chalcostibite CuSbS2 (Pnma), Au substituting for Sb, 1 in 8 by r²SCAN+D3(BJ)+SOC (remark: doubtful: it includes the strain energy of another functional's geometry) -> substitution energy 1.3 eV
LaPd7 (Fm-3m, cubic), neutral Pd on the La site (Pd_{La}), Pd-rich case, periodic cell with 32 atoms by HSE06 (remark: doubtful: it includes the strain energy of another functional's geometry) -> formation energy 0.6 eV